DFT results

bismuth trioxide (Bi2O3) [Pbcn, no. 60] by HSE06 => theoretical bandgap energy 3.0 eV [lab value: Bi2O3 (P21/c): band gap = 2.8 eV (approximate)]
boron disulfide (BS2) [P21/c, no. 14], substitutional C on the B site (C_B) (site 2 of 2), site fraction 1/8 by PBEsol+D3 (remark: doubtful: it includes the strain energy of another functional's geometry) => substitutional energy 3.1 eV
K3InF4 [R3m] by DD-r2SCANH => theoretical bandgap energy 5.5 eV
In2Al3P3Sb2 [Imm2, no. 44] by GW (G0W0@r2SCAN) => theoretical bandgap energy 1.6 eV
ordered CdS0.75Se0.25 [Pmn21, no. 31], substitutional Pb on the Cd site (Pb_Cd) (site 1 of 3), site fraction 1/16 by PET-MAD-S 1.6 (machine-learned potential) => substitutional energy 0.9 eV
dititanium carbide (Ti2C) [P-3m1, no. 164], (11-20)-oriented surface, 9.1 Å thick film by SevenNet-0 (machine-learned potential) => surface energy 2.5 J m-2
PdRuAs [F-43m, no. 216], (110)-oriented surface, 8.1 Å thick film by HSEsol+SOC (remark: doubtful: it includes the strain energy of another functional's geometry) => surface energy 1.7 J m-2
Al2Ni5Ge [C2/m, no. 12], substitutional As on the Ge site (As_Ge), site fraction 1/4 by PBEsol => substitutional energy 0.5 eV